Computed values

With r²SCAN, we obtain for polar Pca2₁ ZrO2 containing Nd on 6.25% of cation sites together with compensating O-site vacancies on 1.56% of O sites (clamped to the polar phase's (111) plane at +2% biaxial strain, in its own lowest orientation, one quasi-random Zr30Nd2O63 cell) (remark: not checked against measurements) a shortest edge of the pseudocubic cell of 5.140 Å, a middle edge of the pseudocubic cell of 5.166 Å and a longest edge of the pseudocubic cell of 5.353 Å.

Calculations on Cl_S in tungstenite (WS2) (P63/mmc) (net spin 0 μB at charge +1 and 1 μB at charge 0) with r²SCAN (remark: such barriers missed their lab check, and real ones can be far lower) yield a classical capture barrier from the configuration-coordinate curves (hole capture at charge 0) of 0.29 eV.

With HISS + transition-state theory with a kT/h prefactor, we obtain for a threefold-coordinated Si atom with one dangling bond and three Si neighbours, near the interface between HfSiO4 and Si(001) (0.5 Å into the Si from interface 2, the lower (001) face of Si against HfSiO4, total charge 0, reaction: Si-H + HF → Si-F + H2) (remark: one path at one site in one model; not checked against measurements) a log10 of the zero-point-corrected forward rate per second (at 125 °C) of -6.3, a log10 of the zero-point-corrected forward rate per second (at 400 °C) of 1.8, a log10 of the zero-point-corrected reverse rate per second (at 125 °C) of -13.7 and a log10 of the zero-point-corrected reverse rate per second (at 400 °C) of -2.6.

With PBE0-D3(BJ)/SMD//B3LYP-D4 with no outer waters, we obtain for the aqueous equilibrium [WO2(OH)2(H2O)2] + C7H6O3 ⇌ [WO(C7H4O3)(OH)2(H2O)] + 2 H2O (ligand, in any protonation state: salicylate) (remark: not checked against measurements, and ωB97M-V/SMD's mean absolute error on binding constants is 9.3 log units) a log10 of the equilibrium constant at 25 °C of 1.2.

With r²SCAN ΔSCF, we obtain for an O atom (neighbours Ga at 1.79 Å (which has 4 O), Zn at 1.92 Å (4 O), Zn at 1.97 Å (4 O); 2.52 Å from the defect) at an O vacancy holding one H (charge -1; as H on metal; the missing O was bonded to 2 Ga and 1 Zn; nearest metals Ga at 1.2 Å, Ga at 1.8 Å, Zn at 2.1 Å, Ga at 3.4 Å and Ga at 3.7 Å) in amorphous gallium zinc oxide with an atomic Ga:Zn ratio of 1:1 (remark: not checked against measurements; a learned potential made the glass; metals trap two of the electrons; without the cell's charged background, about 0.2 eV higher per unit of positive charge) a core-level O 1s binding-energy shift (relative to its element's mean in the defect-free film) of -0.23 eV.

With DD-RSH-CAM, we obtain for Rh_Ge in GeSi3 (P-4m2) (an ordered alloy) (remark: this method missed its lab check on levels) a classical barrier to nonradiative capture (electron capture at charge +1) of 0.18 eV.

With r²SCAN-D4/SMD//B3LYP-D4, we obtain for Si–Si bond cleavage in the SiGe cluster model Si(OH)3-Si(SiH3)2GeH3 by F⁻ in aqueous solution (3 further explicit waters, etchant at 1 mol/L, associative path) (remark: this method missed its lab check; the change with temperature is unreliable) a log10 of the Eyring rate per bond in s⁻¹ (80 °C, 1 mol/L of etchant) of 5.6.

Calculations on the ligand transfer F* + Si(CH3)4 → CH3* + SiF(CH3)3, which hands CH3 to a top Sn atom (originally bonded to 5 O and 1 F) on fluorinated (110)-oriented rutile SnO2 with a surface fluorine concentration of 9.3 atoms nm⁻² (1.29 nm² cell) with HSE06-D3(BJ)//r²SCAN+rVV10 (remark: not checked against measurements; sensitive to the slab's thickness) yield an adsorption energy before reaction (negative if bound) of -0.49 eV, a reaction energy (from the separated reactants to the adsorbed products, before desorption) of -0.82 eV and a reaction energy (from the separated reactants to the separated products, in the surface's lowest form found) of -1.21 eV.

Calculations on thermal ALD of Ni2Al3 on Al-terminated Ni2Al3(10-11) using Ni(iPr-amd)2 followed by Al(CH3)3 (doses: 10 Pa for 2 s then 100 Pa for 10 s, with 5 s purges, iPr-amd: N,N'-diisopropylacetamidinate) with a mean-field microkinetic model on RPBE//rev-vdW-DF2 (worse than guessing on published processes) (remark: this model missed its lab check; the precursor already loosens a ligand as it lands; the model has no sink for the precursor's carbon, so any that stays limits growth; saturation is unsure, as dense layers rebuild the surface; no growth of Ni2Al3, with solid AlN favoured; that may be false, as this functional puts deposition too far uphill) yield a net Al growth per cycle (100 °C) of 0.00 atoms/nm², a net Ni growth per cycle (100 °C) of 0.00 atoms/nm², a net Al growth per cycle (200 °C) of 0.0067 atoms/nm² and a net Ni growth per cycle (200 °C) of 0.00 atoms/nm².

Calculations on the Vac_As-H_i complex in GaAs (net spin 1 μB at charge -1 and 0 μB at charge -2) with DD-r²SCAN (remark: one charge is never the lowest (negative U); the same atoms are lower as another defect; from an extrapolated curve; such values missed their lab check) yield a relaxation energy (charge -1, from the geometry of charge -2) of 0.47 eV.

With HSE06-D3(BJ)//r²SCAN+rVV10, we obtain for the ligand transfer F* + HBr → Br* + HF, which hands Br to a top Ca atom (originally bonded to 7 F) on (111) CaF2 (1.52 nm² cell) (remark: r2SCAN+rVV10 missed its lab check on barriers; a barrierless path may exist; a higher saddle may lie on the way; a more strongly bound state lies off this path; the saddle covers only a later part of the step) an overall barrier (largest rise from any state to a later one, desorption included) of 0.35 eV.

Calculations on the aqueous cleavage of the Ge-Ge bond of Ge(OH)2-Ge on an edge of a ten-atom cage cut from germanium and capped with H, as on a (100) face (a cluster model of germanium) by OH⁻ (3 further explicit waters, etchant at 1 mol/L, associative path) with ωB97M-V/C-PCM//B3LYP-D4 (remark: this method missed its lab check) yield a Gibbs energy of the product complex relative to the separated reactants (25 °C) of 18.6 kJ/mol.

With r²SCAN, we obtain for the Se_Si-F_i complex in Si (net spin 0 μB at charge +1 and 1 μB at charge 0) (remark: it has rearranged away from the named sites; depends on the cell's size; such values missed their lab check) an emission width at 0 K (hole capture at charge 0) of 0.01 eV.

Calculations on Ag_Hf in HfZrO4 (Pc) (polar orthorhombic phase, Hf and Zr in alternate (001) planes, charge -2, spin 1/2, about C1 symmetry, nucleus: Zr with 7 O at 2.05 to 2.24 Å, 3.44 Å from the atom with the most spin) with HSE06 (remark: not checked against measurements) yield a quadrupole coupling eQVzz/h of ⁹¹Zr of -19.1 MHz and a field-gradient asymmetry η of 0.29.

Calculations on sphalerite-type AlN with Mg and Ge occupying 8.33% and 8.33% of the cation sublattice, respectively (stress-free, one quasi-random Al40Mg4Ge4N48 cell) with HSE06 on r²SCAN+rVV10 geometries (remark: not checked against measurements) yield a highest filled level relative to the wurtzite phase's (aligned at the anions) of 0.28 eV and a lowest empty level relative to the wurtzite phase's (aligned at the anions) of -0.48 eV.

Calculations on gaseous Fe(CO)2(NO) (name: dicarbonyl(nitrosyl)iron) with CCSD(T)//ωB97X-D3(BJ) (remark: not checked against measurements) yield a vertical ionization energy of 7.63 eV, an adiabatic ionization energy of 7.20 eV and a vertical electron affinity of 1.39 eV.

With r²SCAN, we obtain for ZnS (P63mc) (wurtzite structure, in tension along [2-1-10], other stresses relaxed) a volume change (at 30% tensile strain) of 3.3 % and a volume change (at 32.5% tensile strain) of 2.8 %.

Calculations on the reaction BH3* → BH2* + H* on Ir(211) precovered with 14.6 F per nm² (1.09 nm² cell) with optB88-vdW//rev-vdW-DF2 (remark: the same calculation in rev-vdW-DF2 missed its lab check on clean surfaces' barriers; the layer rearranges into a higher form than its reference, and a lower one may exist; the layer has a lower arrangement that the search missed; the barrier may be far too high, as the path may not begin at the reactant's lowest pose; the saddle has no imaginary mode on a rigid slab; the saddle is mainly another motion than the bond's breaking) yield an activation barrier from the adsorbed reactant of 0.26 eV.

With r²SCAN with half a core hole, we obtain for an O atom (neighbours Zn at 1.91 Å (which has 4 O), Zn at 2.00 Å (4 O), Zn at 2.11 Å (4 O), In at 2.16 Å (6 O)) in amorphous In-Ga-Zn-O (In:Ga:Zn = 1:1:4) (defect-free, quenched sample 5, 1 eV broadening, energy scale calibrated to ZnO's measured peak) (remark: such values missed their lab check; a learned potential made the glass) an onset of the O K-edge absorption (where the cross-section reaches 0.25 Mb) of 532.26 eV, a centroid of the O K-edge absorption (over 528 to 548 eV) of 538.72 eV, a peak energy of the O K-edge absorption (1st of 2 peaks) of 536.2 eV and a peak energy of the O K-edge absorption (2nd of 2 peaks) of 541.5 eV.

Calculations on the reaction SiH2(g) + Cl* → SiH2Cl* (insertion in a surface bond) at a surface Sn atom next to Ge on Cl-terminated Ge(001)-(2×1) (2.56 nm² cell) with HSE06-D3(BJ)//r²SCAN+rVV10 (remark: not checked against measurements; a structure isn't fully relaxed) yield an adsorption energy before reaction (negative if bound) of -1.83 eV and a reaction energy (from the separated reactants to the product) of -3.30 eV.

Calculations on the gas-phase protolysis Rh(hfac)(CO)2 + CH3CH(CH3)OH → Rh(CH3CH(CH3)O)(CO)2 + Hhfac (Hhfac: hexafluoroacetylacetone (enol), hfac: hexafluoroacetylacetonate) with PBE0-D3(BJ)//ωB97X-D3(BJ) (remark: the same calculation in ωB97M-V missed its lab check on activation energies; a lower saddle may exist) yield an activation enthalpy at 298 K (from separated reactants, singlet path) of 133.3 kJ/mol.

Calculations on gaseous AlH2(NEtMe) (name: (ethylmethylamido)dihydridoaluminium) with G0W0@ωB97X-D3(BJ)//ωB97X-D3(BJ) (remark: not checked against measurements) yield a binding energy of occupied level 8 (counted from the highest, with levels of like energy grouped) of 14.5 eV, a binding energy of occupied level 9 (counted from the highest, with levels of like energy grouped) of 14.9 eV, a binding energy of occupied level 10 (counted from the highest, with levels of like energy grouped) of 15.8 eV, a binding energy of occupied level 11 (counted from the highest, with levels of like energy grouped) of 16.6 eV, a binding energy of occupied level 12 (counted from the highest, with levels of like energy grouped) of 19.5 eV and a binding energy of occupied level 13 (counted from the highest, with levels of like energy grouped) of 21.8 eV.

With PBEsol + Landauer transport, we obtain for C at the Σ13 (510)[001] symmetric tilt grain boundary in bcc W (interstitial, 1.3 solute atoms per nm²) (remark: the same calculation in r2SCAN missed its lab check on pure metals' clean boundaries; may not be converged) a specific resistance added to the clean boundary's of 0.020 fΩ m², a specific resistance of 0.774 fΩ m², a mean electron reflection probability of 42.7 % and a Landauer conductance per area of 0.5511 ×10¹⁵ S/m².

With rev-vdW-DF2, we obtain for MoO2Cl adsorbed on Si-terminated Mo3Si(110) precovered with 11.8 O per nm² (1.35 nm² cell) (remark: the surface itself rearranges; the layer rearranges into a higher form than its reference, and a lower one may exist; the layer has a lower arrangement that the search missed) a shortest bond from adsorbate Mo to surface Si of 2.41 Å, a shortest bond from adsorbate Mo to surface Mo of 2.79 Å, a shortest bond from adsorbate O to surface Si of 1.66 Å, a shortest bond from adsorbate O to surface Mo of 2.26 Å, a Mo-Cl bond length within the adsorbate of 2.29 Å and a longest Mo-O bond length within the adsorbate of 2.05 Å.

With optB88-vdW//rev-vdW-DF2, we obtain for the reaction Mo(N(CH3)2)3(NH)* → Mo(N(CH3)2)2(NH)* + N(CH3)2* on Mo/N-terminated β-Mo2N(001) (remark: the same calculation in rev-vdW-DF2 missed its lab check) an activation barrier from the adsorbed reactant of 0.85 eV.

With transition-state theory on HSE06-D3(BJ)//r²SCAN+rVV10, we obtain for the ligand transfer F* + SiCl4 → Cl* + SiFCl3, which hands Cl to a top Zr atom (originally bonded to 6 F; already with 2 Cl in place of as many F) on (100) crystal plane of beta-phase ZrF4, as a surface (1.54 nm² cell) (remark: r2SCAN+rVV10 missed its lab check on barriers) a log10 of the rate of crossing the barrier in s⁻¹ (from the gas at 1 Torr, per free site, 150 °C) of -12.5, a log10 of the rate of crossing the barrier in s⁻¹ (from the gas at 1 Torr, per free site, 250 °C) of -10.0, a log10 of the rate of crossing the barrier in s⁻¹ (from the gas at 1 Torr, per free site, 350 °C) of -8.2, a log10 of the rate constant of crossing the barrier in s⁻¹ (from the adsorbed state, 150 °C) of -7.9, a log10 of the rate constant of crossing the barrier in s⁻¹ (from the adsorbed state, 250 °C) of -4.1 and a log10 of the rate constant of crossing the barrier in s⁻¹ (from the adsorbed state, 350 °C) of -1.5.

With r²SCAN, we obtain for a Zn atom (bonded to 4 O; 2.56 Å from the defect) at interstitial H (charge +1; as a hydroxyl; nearest metals Ga at 2.4 Å, Zn at 2.6 Å, Ga at 2.6 Å, Zn at 3.1 Å and Ga at 3.1 Å) in amorphous gallium zinc oxide with an atomic Ga:Zn ratio of 5:1 (remark: such values missed their lab check; a learned potential made the glass; includes a lasting rearrangement of the glass) a quadrupole coupling C_Q of ⁶⁷Zn of 21.7 MHz and a field-gradient asymmetry η of 0.26.

Calculations on the aqueous cleavage of the Sn-N bond of SnF3-NHSn(OH)3 (a cluster model of the oxidised surface of a nitride of Sn) by HCl (3 further explicit waters, etchant at 1 mol/L, its parts already together, a path on which the metal first binds the new group) with ωB97M-V/SMD//B3LYP-D4 (remark: this method missed its lab check; no saddle was found, so a constrained structure stands in for it; includes the metal's uptake of water; the metal may hold too few waters; forms with a further bridge, which can be much lower, were left out) yield an electronic energy of the second transition state relative to the separated reactants (Sn-N breaks) of -194.3 kJ/mol.

Calculations on a Ga atom (neighbours O at 1.83, 1.83, 1.85 and 1.95 Å; nearest metal Ga at 2.95 Å; 2.27 Å from the defect) at interstitial H (charge +1; as a hydroxyl; nearest metals Ga at 2.3 Å, Zn at 2.4 Å, Zn at 2.5 Å, Zn at 2.7 Å and Ga at 2.9 Å) in amorphous In-Ga-Zn-O (In:Ga:Zn = 1:3:2) with r²SCAN (remark: such values missed their lab check; a learned potential made the glass; includes a lasting rearrangement of the glass) yield a quadrupole coupling C_Q of ⁷¹Ga of 26.0 MHz and a field-gradient asymmetry η of 0.48.

With PBEsol, we obtain for the band of the O-H stretch of hydrogen-bonded OH bonded to two Zn (one mode per cell) at the reacting site after the step O-H* + O-ZnEt* → (O)2Zn* + C2H6 (earlier: ZnEt2 binds at O-H and loses Et as C2H6) on amorphous InGaZnO4 with a surface OH density of 6.9 nm⁻² (1.2 nm² cell) (remark: not checked against measurements; one small patch, and a learned potential made the glass; the product may have lower forms) an infrared intensity (per cell, field normal to the surface) of 24 km/mol.

With DD-RSH-CAM, we obtain for W_i in monoclinic HfO2 (P21/c) (remark: a lower state may be missing; spin-orbit coupling matters here, and is left out; less sure for a partly filled d or f shell; a charge may not be stable; this method missed its lab check) a transition level above valence band (0/-1) of 5.91 eV and a transition level below conduction band (0/-1) of 0.93 eV.

With PBEsol, we obtain for NbC (Fm-3m) (in shear on (110) along [1-10], other stresses relaxed) (remark: not checked against measurements; in r2SCAN an instability sets in before the peak) an engineering shear strain at the peak stress of 21 %.